Computed values

With r2SCAN+rVV10, we obtain for ScCuTlCl$_{6}$ (space group C2) an absolute value of the spin moment μ$_{S}$ at the Cu site (SOC included) of 0.57 μ_B.